PET-OMAD-S (machine-learned potential) gives Sr2CdSb2 in Cmc2_1, orthorhombic a heat of formation of -0.86 eV/atom.
DFT-HSE06 predicts that neutral hydrogen in an interstitial position (H_i) in NiSn2 in Fm-3m, cubic (cell size N_atoms = 24) has a density of electronic states g(E) within roughly 0.4 eV on either side of the Fermi level of 0.287 states/eV per atom.
DFT-r2SCAN gives Mg substituting for Ag in ScAgZn2 in F-43m (1 in 8) a density of electronic states g(E) within roughly 0.4 eV on either side of the Fermi level of 0.367 states/eV per atom.
PET-OMat-S (machine-learned potential) gives a neutral vacant magnesium site (Va_Mg) (2-fold site) in Mg7Au2In in I4/mmm, tetragonal (50 atoms per supercell, pure elements as reference) (remark: doubtful: a label or description may not fit the structure that was computed) an energy of formation of 0.96 eV.
DFT-HSE06 gives a (010)-oriented surface of In2AlNP2 in Imm2, orthorhombic (thickness t = 9.8 Å) a calculated direct band gap of 0.799 eV.
DFT-r2SCAN predicts that a (001)-oriented surface of HfFe4Ge6 in I-42m, tetragonal (thickness t = 4.3 Å) has a net magnetic moment μ of 1.01 Bohr magnetons per atom.
DFT-HSE06 predicts that a (10-10)-oriented surface of Sc4RhInGa2 in R-3m, rhombohedral (thickness t = 4.1 Å) (remark: doubtful: it includes the strain energy of another functional's geometry) has a surface energy σ of 1.37 J/m^2.
CAM-B3LYP predicts that LiLa2FeO6 in R-3, rhombohedral (remark: not the ground state) has a calculated max. energy gap near E_F of 5.513 eV, a calculated E_gap (HOMO-LUMO) of 5.513 eV and a maximum site-projected spin moment of 2.695 μ_B.
DFT-r2SCAN predicts that neutral antisite iron on the nickel sublattice (Fe_Ni) in inverse spinel diiron nickel tetraoxide in Imma, orthorhombic (28 atoms per supercell, pure elements as reference) has an energy of formation of -0.68 eV.
optPBE-vdW gives P substituting for As in Sr2CaNAs in Imma (1 in 8) (remark: doubtful: it includes the strain energy of another functional's geometry) a substitutional energy of 0.25 eV.
MS-B86bl predicts that a (10-10)-oriented surface of MgAl2B6 in P6/mmm, hexagonal (thickness t = 18.2 Å) (remark: doubtful: it includes the strain energy of another functional's geometry) has a surface energy σ of 2.73 J/m^2.
DFT-r2SCAN gives CdSn3Se4 in P4/mmm, tetragonal an a-axis length of 4.215 Å, a lattice parameter c of 11.82 Å, a volumetric mass density of 6.203 g/cm3, a mean nearest-neighbor separation of 2.886 Å and a minimum interatomic distance of 2.829 Å.
MS0 gives Pd4S in P-421c (remark: doubtful: it includes the strain energy of another functional's geometry) a heat of formation of -0.13 eV/atom. In experiments on Pd4S (P-421c), the formation enthalpy is -67 kJ/mol (298 K).
AM05 gives a neutral B interstitial in Sc2HfIr9 in P4/mmm (24-atom cell, from the pure elements) (remark: doubtful: it includes the strain energy of another functional's geometry) an energy of formation of -1.83 eV.
HSEsol gives Ba4Sn3TeS12 in Pm (remark: doubtful: it includes the strain energy of another functional's geometry) an enthalpy of mixing ΔH_mix from the Pnma end members BaTeS3 and BaSnS3 of 23.66 meV per atom.
DFT-PBEsol predicts that a neutral S interstitial in LaSF in P63/mmc (24-atom cell) has a max. displacement of host atoms of 0.788 Å.
rVV10 predicts that Hf3PtS8 in P2/m has a wavenumber of the lowest-lying optical phonon at the Brillouin zone centre (negative if imaginary) of 41.94 cm-1.
DFT-r2SCAN predicts that a (010)-oriented surface of Sn5Se4 in P2_1/c, monoclinic (thickness t = 11.4 Å) has an IP of 4.41 eV.
DFT-PBEsol gives a (001)-oriented surface of RbSrCl3 in Pnma, orthorhombic (thickness t = 3.8 Å) a calculated direct band gap of 4.221 eV.
DFT-PBEsol predicts that LiBa3SrBi3O12 in R-3m, rhombohedral (remark: doubtful) has a harmonic mean of the directional hole effective masses of 1.156 m0.
DFT (LDA) predicts that a neutral Y vacancy (next to 2 As, 1 P and 3 Te) in Y6As2PTe3 in P-1 (36-atom cell, from the pure elements) (remark: doubtful: it includes the strain energy of another functional's geometry) has an energy of formation of 3.19 eV.
DFT-HSE06 gives a (010)-oriented surface of Sn3Ge2Si in Cm, monoclinic (slab thickness 4.3 Å, H-passivated) (remark: doubtful: this k-mesh is coarse for a metal) an EA of 2.87 eV.
DFT-PBEsol gives RuSeTe in P2_13, cubic a V/N of 19.4 Å^3/atom.
DFT-HSE06 predicts that the (100) surface of Ag2SnSTe2 in Cmc21 (13.2 Å film) has a calculated direct band gap of 1.058 eV.
PBEsol+U gives a (010)-oriented surface of Na2Li2NpO5 in Cm, monoclinic (thickness t = 6.7 Å) a net magnetic moment μ of 0.10 Bohr magnetons per atom.
AM05 gives Mo4Al3 in I4/mmm, tetragonal a density of electronic states g(E) within roughly 0.4 eV on either side of the Fermi level of 0.545 states/eV per atom.
DFT-r2SCAN predicts that a (10-11)-oriented surface of alpha2-trititanium aluminide (thickness t = 13.5 Å) has a vacuum work function of 3.97 eV.
DFT-r2SCAN predicts that a (001)-oriented surface of SrIr4In6 in I-42m, tetragonal (thickness t = 10.0 Å) has a surface energy σ of 1.39 J/m^2.
optB88-vdW predicts that sodium at the lithium position (Na_Li) in LiInP2O7 (lithium indium pyrophosphate) in P2_1, monoclinic (substitution level 1/6) (remark: doubtful: it includes the strain energy of another functional's geometry) has a substitutional energy of 0.30 eV.
DFT-HSE06 gives a (100)-oriented surface of Co3PtNi2 in C2/m, monoclinic (thickness t = 11.4 Å) (remark: doubtful: it includes the strain energy of another functional's geometry) a surface energy σ of 1.66 J/m^2.
DFT-PBEsol predicts that rhenium at the scandium position (Re_Sc) in YScO3 (yttrium orthoscandate) in Pnma, orthorhombic (substitution level 1/8) has a substitutional energy of 7.59 eV.
DFT-r2SCAN gives CsCuAs in C2/m, monoclinic an a-axis length of 14.09 Å, a cell parameter along the b axis of 4.168 Å, a lattice parameter c of 6.750 Å, a volumetric mass density of 4.780 g/cm3, a mean nearest-neighbor separation of 2.727 Å and a β (conventional cell) of 107.9 deg.